Relaxed structures from a DFT study of Se on P's site in GaAl3P4 (P-43m)

They can include metastable forms and reference structures, such as a clean host or a free molecule. Learned potentials proposed many of the starting structures, and made any amorphous part.

A periodic cell (Al18Ga6P23Se, charge +1), relaxed in r2SCAN with forces of up to 0.11 eV/Å left:
48
Lattice="-5.4726 -5.4726 5.4726 -5.4726 5.4726 5.4726 -5.4726 0 -10.9453" pbc="T T T"
P -6.848 1.352 -6.835
Al -8.125 -2.659 -5.547
Ga -5.459 0.007 -5.463
Al -8.21 2.73 -5.467
Se -9.579 -4.104 -4.112
P -6.827 -1.36 -4.089
P -9.573 1.365 -4.107
Al -11.019 -2.659 -2.662
Al -8.203 0.014 -2.735
Al -2.743 -0.005 -2.746
Al -10.934 2.729 -2.742
P -6.826 -4.086 -1.363
P -9.557 -1.364 -1.366
P -4.102 -1.364 -1.369
P -12.302 1.352 -1.378
P -6.837 1.373 -1.371
P -9.583 4.098 -1.363
Al -8.205 -2.738 0.011
Ga -10.923 0.009 0.007
Ga -5.477 -0.004 -0.007
Al -8.197 2.735 0.003
P -9.575 -4.099 1.371
P -12.301 -1.372 1.352
P -6.84 -1.367 1.366
P -1.384 -1.384 1.384
P -9.563 1.37 1.368
P -4.112 1.366 1.362
P -6.839 4.109 1.368
Al -10.939 -2.736 2.741
Al -5.469 -2.735 2.718
Al -8.201 -0.002 2.736
Al -2.752 0.009 2.727
Al -10.922 2.735 2.733
Al -5.48 2.729 2.724
Al -13.6 -0.068 2.811
P -6.855 -4.085 4.086
P -9.573 -1.365 4.098
P -4.116 -1.364 4.098
P -6.842 1.373 4.101
Ga -5.58 5.369 5.365
Al -8.227 -2.738 5.473
Ga -10.939 -0.009 5.471
Ga -5.473 0.016 5.466
Al -8.219 2.73 5.462
P -6.845 -1.363 6.822
P -9.579 1.368 6.834
Al -8.213 0.008 8.192
P -9.559 -1.381 9.559

A periodic cell (Al18Ga6P23Se, charge -1), relaxed in r2SCAN with forces of up to 0.14 eV/Å left:
48
Lattice="-5.4726 -5.4726 5.4726 -5.4726 5.4726 5.4726 -5.4726 0 -10.9453" pbc="T T T"
P -6.869 -1.399 -9.536
Al -8.208 -0.004 -8.192
P -9.552 4.076 -6.852
P -9.578 -1.365 -6.838
P -6.832 1.376 -6.824
Al -8.112 -2.633 -5.519
Ga -10.943 -0.028 -5.466
Ga -5.458 0.031 -5.45
Al -8.183 2.751 -5.438
Se -9.599 -4.118 -4.125
P -6.821 -1.346 -4.071
P -9.566 1.368 -4.098
Al -13.67 -0.01 -2.727
Al -8.202 0.027 -2.726
Al -2.728 0.02 -2.73
Al -10.909 2.753 -2.712
Al -10.986 -2.632 -2.648
P -4.091 -1.343 -1.361
P -12.288 1.373 -1.361
P -6.838 1.391 -1.367
P -6.824 -4.068 -1.348
P -9.546 -1.348 -1.346
P -9.562 4.129 -1.349
Al -8.191 -2.732 0.027
Ga -10.917 0.032 0.024
Ga -5.461 0.024 0.007
Al -8.191 2.735 0.011
P -9.569 -4.077 1.375
P -12.289 -1.35 1.38
P -6.828 -1.343 1.384
P -9.555 1.392 1.389
P -4.09 1.37 1.379
P -6.835 4.126 1.377
Al -5.47 -2.718 2.727
Al -10.92 2.736 2.75
Al -5.483 2.741 2.727
Al -10.925 -2.735 2.756
Al -13.609 -0.019 2.801
Al -8.18 0.027 2.76
P -6.849 -4.077 4.099
P -9.563 -1.337 4.108
P -6.82 1.381 4.128
Ga -5.65 5.269 5.306
Al -8.227 -2.716 5.474
Ga -10.926 0.018 5.494
Al -8.224 2.74 5.466
P -6.848 -1.368 6.843
P -9.562 1.371 6.869

A periodic cell (Al36Ga12P47Se, charge +1), relaxed in r2SCAN:
96
Lattice="5.4726 10.9453 5.4726 5.4726 5.4726 -10.9453 -5.4726 10.9453 -5.4726" pbc="T T T"
P 1.36 15.042 -12.307
Ga 0.001 10.948 -10.945
Al 2.743 13.675 -10.935
Ga 0.005 16.423 -10.93
Al 2.737 19.152 -10.925
P 4.099 9.583 -9.589
P 1.371 12.315 -9.574
P -1.368 15.05 -9.577
P 4.106 15.049 -9.575
P 1.371 17.786 -9.568
P 4.106 20.523 -9.574
Al -0.006 8.212 -8.206
Al 2.732 10.95 -8.203
Al 0.01 13.688 -8.214
Al 5.471 13.681 -8.206
Al 2.741 16.414 -8.206
Al 5.471 19.149 -8.208
Al 2.734 21.885 -8.209
Al 5.479 24.606 -8.209
Al 5.401 8.288 -8.129
P -1.365 12.306 -6.852
P 4.094 6.834 -6.837
P 1.369 9.577 -6.843
P 6.855 9.586 -6.829
P 4.1 12.317 -6.842
P 1.371 15.049 -6.843
P 6.838 15.051 -6.842
P 4.101 17.789 -6.843
P 1.369 20.523 -6.84
P 6.837 20.522 -6.843
P 4.1 23.259 -6.845
Al 2.74 2.74 -5.479
Ga 0.001 5.475 -5.472
Al 2.731 8.216 -5.463
Ga 0.016 10.95 -5.469
Ga 5.465 10.955 -5.463
Al 2.739 13.685 -5.471
Al 8.192 13.668 -5.481
Al -2.655 13.761 -5.545
Ga 0.01 16.426 -5.482
Ga 5.468 16.419 -5.473
Al 2.736 19.154 -5.475
Al 8.188 19.154 -5.467
P 1.373 6.842 -4.102
P -1.361 9.57 -4.113
P 4.105 9.577 -4.102
Se -4.102 12.314 -4.104
P 1.379 12.313 -4.102
P 6.84 12.314 -4.099
P 4.106 15.05 -4.105
P 9.562 15.033 -4.09
P -1.356 15.058 -4.091
P 1.374 17.785 -4.106
P 6.834 17.791 -4.1
P 4.104 20.523 -4.108
Al -0.006 19.141 -2.753
Al 2.735 21.893 -2.757
Al 2.743 5.477 -2.741
Al 0.011 8.203 -2.73
Al 5.475 8.212 -2.734
Al -2.655 10.871 -2.656
Al 2.74 10.941 -2.732
Al 0.022 13.679 -2.737
Al 5.471 13.682 -2.736
Al 2.738 16.412 -2.739
Al 8.19 16.421 -2.738
P 1.357 4.11 -1.374
P -1.374 6.846 -1.375
P 4.104 6.845 -1.374
P 1.37 9.576 -1.367
P -1.361 12.33 -1.362
P 4.103 12.316 -1.373
P 1.373 15.05 -1.367
P 6.839 15.05 -1.369
P -1.369 17.79 -1.371
P 4.101 17.786 -1.373
P 1.384 20.506 -1.384
Ga 0.002 5.493 0.002
Al 2.74 8.208 -0.002
Ga 0.008 10.939 0.008
Ga 5.473 10.946 -0.005
Al 2.738 13.676 -0.002
Ga -0.002 16.413 -0.002
Al 2.736 19.133 0.007
P 1.371 6.848 1.37
P 4.105 9.578 1.364
P 1.369 12.316 1.369
P 6.846 12.319 1.361
P 4.103 15.049 1.363
P 1.371 17.777 1.371
Al 2.735 5.485 2.735
Al 2.724 10.933 2.723
Al 5.479 13.682 2.714
Al 2.739 16.407 2.738
P 4.086 12.334 4.085
Ga 5.355 10.83 5.356

A periodic cell (Al18Ga6P23Se, charge +1), relaxed in HSE06:
48
Lattice="-5.4726 -5.4726 5.4726 -5.4726 5.4726 5.4726 -5.4726 0 -10.9453" pbc="T T T"
P -6.848 1.352 -6.835
Al -8.125 -2.659 -5.547
Ga -5.459 0.007 -5.463
Al -8.21 2.73 -5.467
Se -9.579 -4.104 -4.112
P -6.827 -1.36 -4.089
P -9.573 1.365 -4.107
Al -11.019 -2.659 -2.662
Al -8.203 0.014 -2.735
Al -2.743 -0.005 -2.746
Al -10.934 2.729 -2.742
P -6.826 -4.086 -1.363
P -9.557 -1.364 -1.366
P -4.102 -1.364 -1.369
P -12.302 1.352 -1.378
P -6.837 1.373 -1.371
P -9.583 4.098 -1.363
Al -8.205 -2.738 0.011
Ga -10.923 0.009 0.007
Ga -5.477 -0.004 -0.007
Al -8.197 2.735 0.003
P -9.575 -4.099 1.371
P -12.301 -1.372 1.352
P -6.84 -1.367 1.366
P -1.384 -1.384 1.384
P -9.563 1.37 1.368
P -4.112 1.366 1.362
P -6.839 4.109 1.368
Al -10.939 -2.736 2.741
Al -5.469 -2.735 2.718
Al -8.201 -0.002 2.736
Al -2.752 0.009 2.727
Al -10.922 2.735 2.733
Al -5.48 2.729 2.724
Al -13.6 -0.068 2.811
P -6.855 -4.085 4.086
P -9.573 -1.365 4.098
P -4.116 -1.364 4.098
P -6.842 1.373 4.101
Ga -5.58 5.369 5.365
Al -8.227 -2.738 5.473
Ga -10.939 -0.009 5.471
Ga -5.473 0.016 5.466
Al -8.219 2.73 5.462
P -6.845 -1.363 6.822
P -9.579 1.368 6.834
Al -8.213 0.008 8.192
P -9.559 -1.381 9.559

A periodic cell (Al18Ga6P23Se, net moment 1 μB), relaxed in HSE06:
48
Lattice="-5.4726 -5.4726 5.4726 -5.4726 5.4726 5.4726 -5.4726 0 -10.9453" pbc="T T T"
P -6.845 1.358 -6.837
Al -8.124 -2.639 -5.549
Ga -5.463 0.005 -5.464
Al -8.208 2.74 -5.466
Se -9.588 -4.103 -4.117
P -6.826 -1.358 -4.086
P -9.578 1.365 -4.109
Al -11.022 -2.637 -2.655
Al -8.212 0.009 -2.741
Al -2.742 0.014 -2.746
Al -10.936 2.741 -2.739
P -6.836 -4.086 -1.368
P -9.556 -1.359 -1.357
P -4.102 -1.351 -1.371
P -12.303 1.359 -1.375
P -6.848 1.379 -1.375
P -9.583 4.102 -1.361
Al -8.198 -2.737 0.016
Ga -10.932 0.004 0.008
Ga -5.475 0.022 -0.008
Al -8.197 2.736 0.008
P -9.576 -4.09 1.368
P -12.303 -1.373 1.36
P -6.839 -1.351 1.366
P -1.392 -1.387 1.387
P -9.569 1.378 1.369
P -4.107 1.372 1.368
P -6.841 4.12 1.365
Al -10.935 -2.737 2.746
Al -5.48 -2.735 2.715
Al -8.202 0.018 2.737
Al -2.748 0.001 2.736
Al -10.922 2.733 2.741
Al -5.488 2.733 2.718
Al -13.613 -0.066 2.8
P -6.854 -4.083 4.094
P -9.574 -1.352 4.097
P -4.122 -1.364 4.094
P -6.838 1.378 4.104
P -4.087 4.085 4.085
Ga -5.59 5.343 5.357
Al -8.234 -2.734 5.466
Ga -10.939 0.016 5.474
Ga -5.477 0.002 5.469
Al -8.225 2.733 5.456
P -6.856 -1.362 6.825
P -9.574 1.376 6.843
Al -8.211 0.002 8.203

A periodic cell (Al18Ga6P23Se, charge +1), relaxed in DD-RSH-CAM:
48
Lattice="-5.4726 -5.4726 5.4726 -5.4726 5.4726 5.4726 -5.4726 0 -10.9453" pbc="T T T"
P -6.853 1.358 -6.84
Al -8.125 -2.658 -5.546
Ga -5.458 0.006 -5.464
Al -8.21 2.731 -5.467
Se -9.573 -4.099 -4.107
P -6.833 -1.365 -4.082
P -9.568 1.371 -4.102
Al -11.019 -2.66 -2.662
Al -8.203 0.015 -2.735
Al -2.743 -0.004 -2.746
Al -10.934 2.729 -2.742
P -6.831 -4.081 -1.367
P -9.551 -1.37 -1.372
P -4.096 -1.37 -1.376
P -12.308 1.358 -1.383
P -6.843 1.378 -1.376
P -9.577 4.092 -1.37
Al -8.205 -2.738 0.011
Ga -10.923 0.008 0.006
Ga -5.477 -0.005 -0.008
Al -8.197 2.735 0.003
P -9.57 -4.093 1.376
P -12.307 -1.377 1.358
P -6.845 -1.373 1.372
P -1.389 -1.389 1.39
P -9.558 1.375 1.373
P -4.107 1.371 1.367
P -6.844 4.104 1.374
Al -10.94 -2.737 2.741
Al -5.469 -2.736 2.718
Al -8.201 -0.001 2.736
Al -2.752 0.01 2.727
Al -10.922 2.735 2.733
Al -5.48 2.729 2.724
Al -13.6 -0.067 2.811
P -6.86 -4.079 4.082
P -9.567 -1.371 4.092
P -4.109 -1.37 4.092
P -6.848 1.378 4.097
Ga -5.58 5.368 5.364
Al -8.227 -2.738 5.473
Ga -10.939 -0.01 5.471
Ga -5.473 0.015 5.465
Al -8.219 2.731 5.462
P -6.851 -1.368 6.828
P -9.574 1.373 6.84
Al -8.213 0.009 8.192
P -9.553 -1.387 9.553

A periodic cell (Al18Ga6P23Se, net moment 1 μB), relaxed in DD-RSH-CAM:
48
Lattice="-5.4726 -5.4726 5.4726 -5.4726 5.4726 5.4726 -5.4726 0 -10.9453" pbc="T T T"
P -6.851 1.364 -6.842
Al -8.124 -2.639 -5.549
Ga -5.463 0.004 -5.465
Al -8.208 2.74 -5.466
Se -9.582 -4.097 -4.112
P -6.831 -1.363 -4.08
P -9.573 1.37 -4.104
Al -11.023 -2.637 -2.655
Al -8.212 0.01 -2.741
Al -2.742 0.015 -2.746
Al -10.936 2.741 -2.739
P -6.842 -4.081 -1.373
P -9.55 -1.365 -1.363
P -4.096 -1.357 -1.378
P -12.309 1.364 -1.38
P -6.853 1.385 -1.38
P -9.577 4.096 -1.367
Al -8.198 -2.737 0.016
Ga -10.931 0.003 0.008
Ga -5.475 0.021 -0.009
Al -8.197 2.736 0.008
P -9.571 -4.084 1.373
P -12.308 -1.378 1.366
P -6.844 -1.356 1.372
P -1.397 -1.392 1.393
P -9.564 1.383 1.374
P -4.102 1.377 1.373
P -6.846 4.115 1.371
Al -10.936 -2.737 2.746
Al -5.481 -2.735 2.715
Al -8.202 0.019 2.737
Al -2.748 0.002 2.736
Al -10.922 2.733 2.741
Al -5.488 2.733 2.718
Al -13.613 -0.065 2.8
P -6.86 -4.078 4.089
P -9.568 -1.358 4.091
P -4.116 -1.37 4.088
P -6.844 1.384 4.1
P -4.081 4.079 4.078
Ga -5.589 5.342 5.356
Al -8.234 -2.734 5.467
Ga -10.938 0.015 5.473
Ga -5.477 0.001 5.468
Al -8.225 2.733 5.456
P -6.861 -1.367 6.831
P -9.569 1.382 6.848
Al -8.211 0.003 8.203
